1. MoWS4 (P-6m2, No. 187), neutral Mo interstitial, 24-atom simulation cell: PBE+D3(BJ) maximum change in position of a host atom 0.962 Å
2. SnSiGe2 (Pm, No. 6), neutral Li interstitial defect, 24-atom simulation cell: PBEsol maximum change in position of a host atom 0.081 Å
3. CaGa2 (P63/mmc), neutral C interstitial, 24-atom cell: PBE maximum change in position of a host atom 0.797 Å
4. trigonal Te (P3_121, No. 152), neutral F interstitial defect, 27-atom simulation cell: PBE+D3(BJ) maximum change in position of a host atom 0.155 Å
5. ferroelectric NbLiO3, neutral H interstitial defect, 40-atom simulation cell: PBE maximum change in position of a host atom 0.268 Å
6. TiSi2-type Al2Ru, neutral O interstitial defect, 24-atom simulation cell: PBEsol maximum change in position of a host atom 0.317 Å
7. rock-salt BaS (Fm-3m), neutral Li interstitial, 32-atom cell: PBE maximum change in position of a host atom 0.259 Å
8. L12 PtAu3 (Pm-3m), neutral Au interstitial, 32-atom cell: r²SCAN maximum change in position of a host atom 0.501 Å